Relaxed structures from a DFT study of Cu on Ga's site in GaP (F-43m)

They can include metastable forms and reference structures, such as a clean host or a free molecule. Learned potentials proposed many of the starting structures, and made any amorphous part.

A periodic cell (CuGa107P108, charge -2), relaxed in HSE06:
216
Lattice="0 0 16.3558 0 16.3559 0 -16.3559 0 0" pbc="T T T"
Ga -5.449 0.002 0.002
Ga 0 0.004 0
Ga -13.634 2.726 0
Ga -8.178 2.727 0
Ga -2.722 2.726 0
Ga -5.448 5.45 -0.001
Ga 0 5.448 0
Ga -10.907 5.45 0.002
Ga -13.632 8.175 0.002
Ga -8.178 8.176 0
Ga -2.724 8.175 -0.001
Ga -10.906 10.904 0
Ga -5.45 10.904 0
Ga -0.001 10.904 0
Ga -8.178 13.632 0
Ga -2.724 13.633 0.002
P -14.994 1.364 1.366
P -9.539 1.363 1.36
P -4.087 1.363 1.366
P -12.269 4.089 1.365
P -6.816 4.089 1.361
P -1.362 4.088 1.367
P -14.993 6.813 1.366
P -9.542 6.815 1.364
P -4.088 6.815 1.362
P -12.267 9.54 1.364
P -6.815 9.541 1.363
P -1.363 9.542 1.361
P -14.993 12.265 1.36
P -9.541 12.267 1.363
P -4.089 12.268 1.364
P -12.267 14.993 1.361
P -6.814 14.993 1.364
P -1.363 14.995 1.365
Ga -13.629 -0.001 2.733
Ga -8.176 0.002 2.729
Ga -2.712 0.013 2.742
Ga -10.905 2.722 2.727
Ga -5.449 2.731 2.728
Ga 0 2.726 2.747
Ga -13.643 5.438 2.742
Ga -8.179 5.45 2.729
Ga -2.726 5.452 2.735
Ga -10.909 8.173 2.731
Ga -5.45 8.176 2.728
Ga -0.005 8.176 2.728
Ga -13.632 10.902 2.729
Ga -8.178 10.904 2.728
Ga -2.724 10.905 2.729
Ga -16.351 13.632 2.727
Ga -10.905 13.631 2.727
Ga -5.447 13.635 2.731
P -12.264 1.366 4.085
P -6.812 1.363 4.091
P -1.36 1.366 4.108
P -14.995 4.086 4.108
P -9.543 4.089 4.091
P -4.091 4.084 4.087
P -12.27 6.811 4.092
P -6.816 6.815 4.089
P -1.358 6.817 4.087
P -14.993 9.538 4.091
P -9.542 9.54 4.089
P -4.088 9.542 4.089
P -12.267 12.265 4.088
P -6.814 12.268 4.089
P -1.363 12.27 4.091
P -14.996 14.99 4.085
P -9.539 14.993 4.088
P -4.085 14.996 4.092
Ga -16.307 0.035 5.487
Ga -10.911 -0.001 5.451
Ga -5.436 0.013 5.465
Ga -13.664 2.677 5.487
Ga -8.178 2.726 5.456
Ga -2.689 2.773 5.488
Ga -10.92 5.439 5.465
Ga -0.047 5.415 5.488
Ga -5.443 5.452 5.452
Ga -13.643 8.162 5.465
Ga -8.179 8.175 5.454
Ga -2.726 8.169 5.452
Ga -10.907 10.902 5.454
Ga -5.448 10.905 5.454
Ga 0 10.904 5.456
Ga -13.629 13.637 5.451
Ga -8.176 13.633 5.454
Ga -2.712 13.646 5.465
P -9.545 1.364 6.816
P -4.07 1.366 6.818
P -12.286 4.086 6.818
P -6.811 4.088 6.816
P -14.995 6.796 6.818
P -9.543 6.813 6.815
P -4.091 6.817 6.819
P -12.269 9.539 6.815
P -6.816 9.542 6.815
P -1.362 9.537 6.816
P -14.994 12.271 6.816
P -9.539 12.265 6.814
P -4.087 12.27 6.815
P -12.265 14.991 6.818
P -6.812 14.995 6.815
P -1.36 15.013 6.818
P -15.039 1.409 6.858
P -1.316 4.042 6.861
Ga -13.666 0.037 8.128
Ga -2.689 5.415 8.131
Ga -8.178 0.004 8.178
Ga -2.691 0.035 8.227
Ga -10.925 2.726 8.177
Ga -5.431 2.726 8.178
Cu 0 2.726 8.178
Ga -13.664 5.417 8.226
Ga -8.178 5.448 8.178
Ga -10.905 8.177 8.182
Ga -5.449 8.175 8.173
Ga 0 8.157 8.178
Ga -13.634 10.904 8.178
Ga -8.178 10.904 8.177
Ga -2.722 10.904 8.178
Ga -10.906 13.632 8.172
Ga -5.45 13.632 8.182
Ga 0 13.651 8.177
P -12.288 1.367 9.537
P -6.811 1.364 9.54
P -1.32 1.409 9.495
P -15.038 4.046 9.495
P -9.545 4.088 9.54
P -4.07 4.086 9.538
P -12.264 6.819 9.538
P -6.812 6.813 9.541
P -1.36 6.796 9.538
P -14.994 9.537 9.54
P -9.539 9.543 9.541
P -4.087 9.538 9.541
P -12.27 12.271 9.54
P -6.817 12.265 9.541
P -1.362 12.271 9.54
P -14.997 15.014 9.537
P -9.545 14.996 9.54
P -4.093 14.99 9.538
Ga -10.921 0.015 10.889
Ga -5.445 -0.001 10.904
Ga -0.05 0.036 10.867
Ga -8.178 2.726 10.9
Ga -2.691 2.677 10.869
Ga -13.666 2.776 10.867
Ga -16.307 5.417 10.869
Ga -5.436 5.438 10.89
Ga -10.911 5.453 10.905
Ga -13.629 8.171 10.904
Ga -8.176 8.175 10.902
Ga -2.712 8.162 10.89
Ga -10.908 10.907 10.901
Ga -5.449 10.902 10.902
Ga 0 10.904 10.9
Ga -13.645 13.647 10.889
Ga -8.181 13.634 10.901
Ga -2.727 13.637 10.905
P -14.997 1.367 12.246
P -1.36 4.086 12.247
P -9.545 1.363 12.264
P -4.093 1.366 12.27
P -12.265 4.086 12.269
P -6.812 4.089 12.265
P -14.996 6.819 12.27
P -9.539 6.816 12.267
P -4.085 6.811 12.263
P -12.267 9.543 12.267
P -6.814 9.54 12.267
P -1.363 9.539 12.265
P -14.993 12.271 12.264
P -9.543 12.269 12.266
P -4.09 12.265 12.267
P -12.271 14.997 12.262
P -6.817 14.993 12.267
P -1.36 14.991 12.269
Ga -13.645 0.015 13.613
Ga -8.181 0.003 13.626
Ga -2.727 -0.001 13.622
Ga -10.906 2.732 13.627
Ga -5.45 2.722 13.628
Ga 0 2.726 13.609
Ga -2.712 5.439 13.614
Ga -13.629 5.453 13.622
Ga -8.176 5.45 13.627
Ga -16.351 8.177 13.628
Ga -10.905 8.177 13.628
Ga -5.447 8.173 13.625
Ga -13.633 10.907 13.626
Ga -8.178 10.904 13.628
Ga -2.724 10.902 13.627
Ga -10.91 13.636 13.624
Ga -5.451 13.631 13.628
Ga -0.006 13.632 13.627
P -12.27 1.363 14.989
P -6.817 1.363 14.995
P -1.362 1.364 14.988
P -14.994 4.088 14.988
P -9.539 4.09 14.995
P -4.087 4.089 14.99
P -12.267 6.816 14.994
P -6.814 6.815 14.992
P -1.363 6.813 14.99
P -14.993 9.543 14.995
P -9.541 9.541 14.993
P -4.089 9.54 14.992
P -12.268 12.269 14.991
P -6.815 12.267 14.993
P -1.364 12.265 14.995
P -14.993 14.996 14.989
P -9.543 14.994 14.991
P -4.09 14.993 14.994
Ga -10.908 0.003 16.353
Ga -13.633 13.634 16.353

A periodic cell (CuGa107P108, charge -1, net moment 1 μB), relaxed in HSE06:
216
Lattice="0 0 16.3558 0 16.3559 0 -16.3559 0 0" pbc="T T T"
Ga -10.901 0.001 0.001
Ga 0 0.001 0.001
Ga -13.631 2.725 0.002
Ga -8.178 2.727 -0.001
Ga -2.726 2.726 0.001
Ga -10.906 5.449 0.004
Ga -0.001 5.45 0.002
Ga -5.456 5.451 0
Ga -13.631 8.174 0.005
Ga -8.18 8.176 0.001
Ga -2.728 8.179 -0.001
Ga -10.905 10.903 0.002
Ga -5.452 10.905 -0.001
Ga -0.001 10.906 -0.002
Ga -13.629 13.629 0.002
Ga -8.177 13.632 -0.001
P -14.994 1.363 1.365
P -9.542 1.364 1.368
P -4.091 1.363 1.363
P -12.27 4.088 1.369
P -6.821 4.089 1.364
P -1.365 4.089 1.365
P -14.994 6.812 1.368
P -9.543 6.814 1.366
P -4.094 6.817 1.36
P -12.267 9.538 1.366
P -6.817 9.542 1.362
P -1.365 9.545 1.359
P -14.991 12.261 1.361
P -9.54 12.267 1.363
P -4.09 12.27 1.361
P -12.264 14.992 1.362
P -6.815 14.996 1.362
P -1.365 14.993 1.363
Ga -8.176 0.002 2.73
Ga -2.721 0.008 2.732
Ga -10.916 2.721 2.738
Ga -5.454 2.73 2.726
Ga -0.004 2.723 2.736
Ga -13.642 5.44 2.74
Ga -8.185 5.448 2.733
Ga -2.731 5.455 2.727
Ga -10.91 8.172 2.732
Ga -5.456 8.177 2.727
Ga -0.005 8.18 2.724
Ga -13.631 10.9 2.73
Ga -8.18 10.903 2.728
Ga -2.728 10.905 2.725
Ga -10.904 13.63 2.728
Ga -5.451 13.634 2.727
Ga 0 13.623 2.72
Ga -13.63 16.353 2.729
P -12.286 1.365 4.104
P -6.813 1.364 4.093
P -1.364 1.362 4.096
P -15.007 4.086 4.105
P -9.551 4.086 4.098
P -4.094 4.089 4.082
P -12.274 6.809 4.095
P -6.82 6.813 4.091
P -1.368 6.824 4.08
P -14.994 9.536 4.092
P -9.543 9.538 4.09
P -4.094 9.544 4.087
P -12.265 12.263 4.089
P -6.817 12.269 4.088
P -1.365 12.264 4.087
P -14.992 14.977 4.074
P -9.542 14.995 4.091
P -4.088 14.994 4.09
Ga -2.731 8.177 5.449
Ga -16.331 16.353 5.448
Ga -10.913 0 5.455
Ga -5.438 0.011 5.46
Ga -13.691 2.692 5.495
Ga -8.179 2.725 5.458
Ga -2.695 2.77 5.466
Ga -10.929 5.436 5.469
Ga -0.045 5.438 5.467
Ga -5.447 5.453 5.451
Ga -13.642 8.164 5.464
Ga -8.185 8.171 5.456
Ga -10.906 10.9 5.455
Ga -5.456 10.904 5.453
Ga -0.002 10.902 5.454
Ga -13.628 13.63 5.451
Ga -8.177 13.634 5.454
Ga -2.724 13.631 5.454
P -9.548 1.365 6.818
P -4.067 1.374 6.81
P -12.302 4.077 6.828
P -6.81 4.088 6.816
P -1.332 4.062 6.841
P -15.007 6.8 6.818
P -9.55 6.806 6.818
P -4.093 6.822 6.815
P -12.27 9.535 6.817
P -6.821 9.54 6.815
P -1.365 9.539 6.815
P -14.992 12.266 6.815
P -9.54 12.266 6.815
P -4.091 12.266 6.814
P -12.266 14.987 6.818
P -6.811 14.999 6.815
P -1.357 14.99 6.805
P -15.068 1.346 6.857
Ga -13.659 0.011 8.149
Ga -2.694 5.439 8.134
Ga -8.179 0.005 8.178
Ga -2.67 0.039 8.177
Cu -16.332 2.747 8.158
Ga -10.926 2.722 8.183
Ga -5.433 2.727 8.177
Ga -13.69 5.411 8.214
Ga -8.179 5.446 8.179
Ga -10.915 8.167 8.183
Ga -5.453 8.177 8.174
Ga -0.004 8.168 8.181
Ga -13.631 10.902 8.179
Ga -8.178 10.905 8.178
Ga -2.726 10.902 8.177
Ga -16.354 13.635 8.178
Ga -10.904 13.63 8.176
Ga -5.44 13.643 8.177
P -12.292 1.364 9.541
P -6.81 1.367 9.537
P -1.271 1.394 9.506
P -9.548 4.086 9.54
P -4.066 4.094 9.529
P -12.284 6.802 9.54
P -6.813 6.811 9.54
P -1.363 6.808 9.542
P -14.994 9.539 9.541
P -9.541 9.537 9.54
P -4.091 9.54 9.541
P -12.264 12.264 9.542
P -6.81 12.275 9.538
P -1.362 12.266 9.54
P -14.986 14.988 9.543
P -9.544 14.997 9.541
P -4.065 15.013 9.53
P -15.065 4.049 9.557
Ga -16.352 0.01 10.894
Ga -10.919 0.01 10.894
Ga -5.437 0.008 10.896
Ga -8.179 2.726 10.899
Ga -2.668 2.727 10.863
Ga -13.658 2.757 10.893
Ga -10.913 5.449 10.905
Ga -5.437 5.443 10.893
Ga -16.328 5.457 10.906
Ga -13.63 8.176 10.907
Ga -8.176 8.174 10.902
Ga -2.721 8.172 10.896
Ga -10.901 10.903 10.904
Ga -5.45 10.907 10.901
Ga 0 10.903 10.903
Ga -13.63 13.629 10.902
Ga -8.176 13.638 10.9
Ga -2.721 13.638 10.899
P -4.064 1.374 12.245
P -14.986 1.362 12.271
P -9.544 1.363 12.263
P -12.266 4.086 12.273
P -6.811 4.089 12.261
P -1.355 4.099 12.269
P -14.991 6.831 12.283
P -9.541 6.813 12.265
P -4.088 6.814 12.265
P -12.263 9.542 12.268
P -6.814 9.542 12.264
P -1.365 9.541 12.267
P -14.991 12.264 12.268
P -9.537 12.27 12.265
P -4.088 12.272 12.262
P -12.267 14.993 12.267
P -6.807 15 12.26
P -1.356 14.994 12.266
Ga -13.63 0.003 13.63
Ga -8.176 0.004 13.622
Ga -2.72 0.005 13.621
Ga -16.354 2.726 13.624
Ga -10.904 2.728 13.63
Ga -5.439 2.727 13.616
Ga -8.177 5.45 13.626
Ga -2.723 5.449 13.628
Ga -13.628 5.453 13.63
Ga -10.903 8.176 13.63
Ga -5.451 8.177 13.626
Ga 0 8.184 13.637
Ga -13.629 10.903 13.631
Ga -8.177 10.905 13.628
Ga -2.725 10.907 13.626
Ga -16.353 13.631 13.628
Ga -10.903 13.633 13.627
Ga -5.45 13.634 13.626
P -12.264 1.363 14.996
P -6.81 1.366 14.985
P -1.362 1.365 14.993
P -14.992 4.089 14.994
P -9.539 4.089 14.994
P -4.09 4.09 14.993
P -12.265 6.815 14.997
P -6.817 6.816 14.991
P -1.364 6.816 14.995
P -14.991 9.544 14.999
P -9.54 9.541 14.993
P -4.09 9.543 14.99
P -12.264 12.267 14.993
P -6.814 12.27 14.99
P -1.363 12.269 14.991
P -14.991 14.992 14.995
P -9.537 14.995 14.99
P -4.088 14.998 14.988
Ga -5.45 0.003 16.353
Ga -2.726 13.634 16.353

A periodic cell (CuGa107P108, net moment 2 μB), relaxed in HSE06:
216
Lattice="0 0 16.3558 0 16.3559 0 -16.3559 0 0" pbc="T T T"
Ga -5.446 0.001 -0.001
Ga -8.176 2.724 0
Ga -0.001 5.446 -0.001
Ga -13.63 8.176 0.002
Ga -2.723 8.177 0
Ga -16.35 10.906 0.005
Ga -10.903 10.903 0.005
Ga -13.632 13.632 0.005
Ga -8.176 13.63 0.002
Ga -10.906 16.351 0.005
P -15.013 1.286 1.341
P -1.288 15.013 1.342
P -9.54 1.361 1.363
P -4.076 1.366 1.35
P -12.282 4.072 1.361
P -6.812 4.087 1.361
P -1.366 4.076 1.35
P -14.994 6.812 1.361
P -9.544 6.809 1.362
P -4.087 6.812 1.361
P -12.264 9.537 1.365
P -6.809 9.544 1.362
P -1.361 9.54 1.363
P -14.984 12.26 1.371
P -9.536 12.264 1.365
P -4.072 12.282 1.361
P -12.259 14.984 1.371
P -6.812 14.994 1.361
Ga -2.695 0.002 2.693
Ga -10.908 2.72 2.724
Ga -5.444 2.722 2.718
Ga -0.003 2.694 2.692
Ga -13.634 5.445 2.722
Ga -8.177 5.448 2.723
Ga -2.722 5.444 2.718
Ga -16.354 8.176 2.726
Ga -10.903 8.173 2.726
Ga -5.448 8.177 2.723
Ga -13.625 10.898 2.73
Ga -8.173 10.903 2.726
Ga -2.72 10.908 2.724
Ga -16.351 13.633 2.723
Ga -10.898 13.625 2.731
Ga -5.446 13.634 2.722
Ga -13.632 16.351 2.723
Ga -8.176 16.354 2.726
P -12.265 1.358 4.091
P -6.811 1.363 4.085
P -1.359 1.358 4.087
P -14.995 4.071 4.073
P -9.543 4.086 4.086
P -4.086 4.086 4.085
P -12.268 6.809 4.088
P -6.814 6.814 4.086
P -1.362 6.811 4.085
P -14.991 9.537 4.091
P -9.539 9.539 4.089
P -4.086 9.543 4.086
P -12.263 12.263 4.093
P -6.809 12.268 4.088
P -1.358 12.265 4.091
P -14.984 14.985 4.096
P -9.536 14.991 4.092
P -4.072 14.995 4.074
Ga -5.442 0.003 5.443
Ga -13.632 2.72 5.448
Ga -8.178 2.724 5.449
Ga -2.724 2.724 5.448
Ga -0.003 5.442 5.443
Ga -5.451 5.451 5.448
Ga -2.724 8.178 5.449
Ga -2.72 13.632 5.448
Ga -16.35 16.351 5.449
Ga -10.905 5.448 5.451
Ga -13.63 8.173 5.453
Ga -8.177 8.177 5.451
Ga -16.351 10.903 5.453
Ga -10.902 10.902 5.454
Ga -5.448 10.905 5.451
Ga -13.625 13.626 5.457
Ga -8.173 13.63 5.453
Ga -10.903 16.351 5.453
P -14.993 1.361 6.816
P -9.542 1.362 6.814
P -4.086 1.362 6.814
P -12.27 4.086 6.813
P -6.816 4.089 6.811
P -1.362 4.086 6.814
P -14.994 6.809 6.812
P -9.542 6.814 6.814
P -4.089 6.817 6.811
P -12.267 9.539 6.817
P -6.814 9.542 6.814
P -1.362 9.542 6.814
P -14.991 12.265 6.819
P -9.539 12.267 6.817
P -4.086 12.27 6.813
P -12.264 14.991 6.819
P -6.809 14.994 6.812
P -1.361 14.993 6.816
Ga -8.179 0.002 8.176
Ga -2.723 0 8.179
Ga -10.907 2.724 8.178
Ga -5.454 2.727 8.174
Ga 0 2.723 8.179
Ga -13.632 5.448 8.179
Ga -8.179 5.452 8.176
Ga -2.727 5.454 8.174
Ga -10.905 8.177 8.179
Ga -5.451 8.179 8.176
Ga -0.002 8.179 8.176
Ga -13.63 10.903 8.182
Ga -8.177 10.905 8.179
Ga -2.724 10.907 8.178
Ga -16.354 13.63 8.18
Ga -10.903 13.63 8.182
Ga -5.448 13.632 8.179
Ga -13.63 16.354 8.18
P -12.271 1.363 9.545
P -6.819 1.364 9.536
P -1.364 1.364 9.543
P -14.995 4.087 9.544
P -9.545 4.089 9.539
P -4.093 4.093 9.534
P -12.27 6.814 9.541
P -6.817 6.817 9.539
P -1.364 6.819 9.536
P -14.994 9.544 9.547
P -9.542 9.542 9.542
P -4.089 9.545 9.539
P -12.268 12.268 9.547
P -6.814 12.27 9.541
P -1.362 12.271 9.545
P -14.994 14.995 9.544
P -9.544 14.994 9.547
P -4.087 14.995 9.544
Ga -10.913 0.003 10.914
Ga -5.456 0.004 10.9
Ga -0.001 0.001 10.91
Ga -13.637 2.722 10.912
Ga -8.182 2.727 10.902
Ga -2.732 2.732 10.901
Ga -10.908 5.451 10.905
Ga -5.454 5.454 10.902
Ga -0.004 5.456 10.9
Ga -13.632 8.177 10.908
Ga -8.179 8.179 10.904
Ga -2.727 8.182 10.902
Ga -10.905 10.905 10.907
Ga -5.451 10.908 10.905
Ga -0.003 10.913 10.914
Ga -13.634 13.634 10.91
Ga -8.177 13.632 10.908
Ga -2.721 13.638 10.912
P -15.005 1.366 12.28
P -9.542 1.362 12.269
P -4.1 1.37 12.255
P -12.27 4.086 12.269
P -6.821 4.093 12.263
P -1.37 4.1 12.255
P -14.995 6.812 12.269
P -9.545 6.817 12.267
P -4.093 6.822 12.263
P -12.27 9.543 12.27
P -6.816 9.545 12.267
P -1.362 9.542 12.269
P -14.995 12.283 12.284
P -9.543 12.27 12.269
P -4.086 12.27 12.27
P -12.282 14.995 12.284
P -6.812 14.995 12.268
P -1.366 15.006 12.28
Ga -8.176 0 13.632
Ga -2.721 0.043 13.635
Ga -10.907 2.724 13.631
Ga -5.455 2.732 13.624
Ga -0.043 2.721 13.635
Ga -13.637 5.444 13.634
Ga -8.182 5.454 13.629
Ga -2.732 5.455 13.624
Ga -10.907 8.178 13.632
Ga -5.454 8.182 13.629
Ga 0 8.177 13.632
Ga -13.632 10.908 13.636
Ga -8.178 10.907 13.632
Ga -2.724 10.907 13.632
Ga -10.908 13.632 13.636
Ga -5.444 13.638 13.634
Ga -13.662 0.002 13.661
Ga -0.002 13.663 13.662
P -1.346 1.346 15.012
P -12.268 1.358 14.997
P -6.813 1.364 14.992
P -15.005 4.076 14.99
P -9.542 4.087 14.993
P -4.101 4.101 14.985
P -12.271 6.811 14.993
P -6.819 6.819 14.991
P -1.364 6.813 14.992
P -14.993 9.54 14.995
P -9.542 9.542 14.994
P -4.086 9.542 14.993
P -12.264 12.264 14.998
P -6.811 12.271 14.993
P -1.359 12.269 14.997
P -9.54 14.993 14.995
P -4.076 15.006 14.99
P -15.012 15.014 15.07
Cu -0.035 0.034 16.321
Ga -2.722 2.721 16.313
Ga -13.662 2.695 16.353
Ga -10.913 5.442 16.353
Ga -5.456 5.456 16.352
Ga -8.179 8.179 16.354
Ga -5.442 10.913 16.353
Ga -2.695 13.662 16.353

A periodic cell (CuGa107P108, charge -1, net moment 1 μB), relaxed in HSE06:
216
Lattice="0 0 16.3558 0 16.3559 0 -16.3559 0 0" pbc="T T T"
Ga -5.436 0.005 0.002
Ga -13.697 2.662 0.013
Ga -8.179 2.722 0.001
Ga -10.922 5.434 0.002
Ga -0.005 5.437 0.003
Ga -13.633 8.177 0
Ga -8.178 8.178 -0.001
Ga -2.723 8.179 0
Ga -16.351 10.919 0.002
Ga -5.434 10.923 0.001
Ga -8.178 13.634 0
Ga -2.659 13.695 0.01
Ga -10.92 16.351 0.002
P -15.072 1.292 1.375
P -9.546 1.36 1.361
P -4.075 1.369 1.36
P -12.298 4.059 1.355
P -6.815 4.089 1.362
P -1.369 4.077 1.362
P -14.996 6.811 1.361
P -9.548 6.808 1.36
P -4.089 6.815 1.363
P -12.267 9.541 1.362
P -6.808 9.549 1.36
P -1.36 9.545 1.361
P -14.987 12.28 1.36
P -9.542 12.268 1.362
P -4.058 12.298 1.354
P -12.283 14.988 1.36
P -6.811 14.996 1.36
P -1.286 15.067 1.371
Ga -13.653 0.008 2.718
Ga -8.178 0 2.723
Ga -16.35 2.708 2.721
Ga -10.915 2.72 2.723
Ga -5.443 2.721 2.718
Ga -13.636 5.442 2.723
Ga -8.18 5.449 2.723
Ga -2.721 5.444 2.719
Ga -10.907 8.176 2.723
Ga -5.449 8.181 2.723
Ga 0 8.178 2.723
Ga -13.635 10.912 2.718
Ga -8.176 10.908 2.722
Ga -2.719 10.915 2.722
Ga -10.914 13.636 2.717
Ga -5.44 13.637 2.721
Ga -0.004 13.651 2.718
Ga -2.702 16.353 2.717
P -12.27 1.357 4.09
P -6.814 1.365 4.086
P -1.369 1.371 4.103
P -14.999 4.089 4.092
P -9.546 4.087 4.084
P -4.09 4.09 4.089
P -12.269 6.81 4.084
P -6.816 6.817 4.085
P -1.365 6.815 4.086
P -14.991 9.542 4.086
P -9.539 9.54 4.085
P -4.087 9.547 4.084
P -12.266 12.267 4.089
P -6.809 12.27 4.083
P -1.357 12.27 4.09
P -14.987 14.988 4.102
P -9.542 14.992 4.085
P -4.084 15 4.088
Ga -10.906 -0.001 5.45
Ga -5.45 0.002 5.449
Ga -13.632 2.724 5.449
Ga -8.181 2.725 5.447
Ga -10.906 5.45 5.449
Ga -5.453 5.453 5.449
Ga -13.631 8.175 5.447
Ga -8.178 8.178 5.45
Ga -2.725 8.181 5.447
Ga -10.904 10.904 5.448
Ga -5.45 10.907 5.449
Ga -8.175 13.632 5.446
Ga -2.723 13.633 5.448
Ga 0 0 5.451
Ga -2.728 2.728 5.458
Ga -0.002 5.452 5.452
Ga 0.002 10.906 5.45
Ga -13.628 13.629 5.457
P -14.993 1.363 6.818
P -9.542 1.363 6.814
P -4.094 1.365 6.82
P -12.268 4.088 6.814
P -6.819 4.09 6.812
P -1.365 4.094 6.82
P -14.993 6.814 6.814
P -9.542 6.814 6.813
P -4.09 6.819 6.812
P -12.265 9.537 6.811
P -6.814 9.542 6.812
P -1.363 9.542 6.813
P -14.991 12.263 6.819
P -9.537 12.266 6.811
P -4.088 12.269 6.813
P -12.263 14.991 6.819
P -6.814 14.994 6.813
P -1.363 14.993 6.818
Ga -13.63 -0.001 8.18
Ga -8.178 0.001 8.175
Ga -2.726 0.002 8.181
Ga -10.907 2.724 8.179
Ga -5.458 2.728 8.179
Ga -0.002 2.726 8.181
Ga -13.632 5.449 8.179
Ga -8.18 5.451 8.178
Ga -2.728 5.457 8.179
Ga -10.905 8.176 8.178
Ga -5.451 8.18 8.178
Ga -0.001 8.178 8.175
Ga -13.628 10.899 8.178
Ga -8.176 10.905 8.177
Ga -2.724 10.907 8.178
Ga -10.898 13.628 8.178
Ga -5.449 13.633 8.178
Ga 0.001 13.63 8.18
P -12.268 1.363 9.544
P -6.822 1.364 9.541
P -1.364 1.364 9.543
P -14.993 4.088 9.544
P -9.544 4.088 9.542
P -4.094 4.094 9.538
P -12.267 6.812 9.541
P -6.816 6.816 9.54
P -1.364 6.821 9.54
P -14.991 9.534 9.539
P -9.539 9.54 9.539
P -4.088 9.544 9.541
P -12.261 12.262 9.536
P -6.812 12.268 9.541
P -1.363 12.268 9.543
P -14.992 14.992 9.542
P -9.535 14.992 9.54
P -4.089 14.993 9.544
Ga -5.453 0.005 10.904
Ga 0 -0.001 10.912
Ga -13.64 2.716 10.914
Ga -8.184 2.725 10.909
Ga -2.731 2.731 10.904
Ga -10.909 5.447 10.908
Ga -5.454 5.454 10.906
Ga -0.005 5.454 10.903
Ga -13.631 8.172 10.908
Ga -8.178 8.178 10.905
Ga -2.725 8.183 10.908
Ga -16.352 10.901 10.902
Ga -10.901 10.902 10.905
Ga -5.447 10.909 10.908
Ga -13.624 13.624 10.902
Ga -8.172 13.631 10.908
Ga -2.716 13.64 10.913
Ga -10.903 16.351 10.904
P -14.998 1.358 12.277
P -9.546 1.361 12.272
P -4.094 1.366 12.259
P -12.272 4.084 12.271
P -6.819 4.09 12.268
P -1.366 4.095 12.259
P -14.994 6.81 12.271
P -9.543 6.813 12.267
P -4.091 6.819 12.267
P -12.265 9.536 12.267
P -6.813 9.543 12.267
P -1.362 9.545 12.271
P -14.988 12.258 12.256
P -9.536 12.265 12.267
P -4.084 12.272 12.27
P -12.262 14.989 12.259
P -6.81 14.995 12.272
P -1.358 14.997 12.277
Ga -8.178 0 13.635
Ga -2.698 0.045 13.641
Ga -10.922 2.713 13.642
Ga -5.448 2.729 13.629
Ga -0.045 2.7 13.64
Ga -13.642 5.435 13.641
Ga -8.183 5.449 13.633
Ga -2.729 5.449 13.628
Ga -10.906 8.173 13.633
Ga -5.45 8.182 13.633
Ga 0 8.178 13.634
Ga -13.626 10.906 13.628
Ga -8.173 10.906 13.633
Ga -2.714 10.92 13.64
Ga -10.907 13.626 13.628
Ga -5.435 13.643 13.641
Ga -16.311 13.652 13.636
Ga -13.659 16.31 13.641
P -12.291 1.345 14.993
P -1.337 1.339 15.024
P -6.811 1.363 14.994
P -15.011 4.068 14.992
P -9.548 4.082 14.994
P -4.096 4.097 14.994
P -12.273 6.809 14.994
P -6.818 6.818 14.993
P -1.364 6.812 14.994
P -14.992 9.544 14.993
P -9.538 9.538 14.992
P -4.083 9.547 14.994
P -12.259 12.259 14.993
P -6.809 12.273 14.994
P -1.345 12.287 14.99
P -15.021 15.012 15.021
P -9.545 14.993 14.994
P -4.067 15.01 14.991
Cu -16.352 0 16.328
Ga -2.705 2.707 16.313
Ga -13.65 13.648 16.312
Ga -5.454 5.454 16.352
Ga -10.902 10.902 16.352
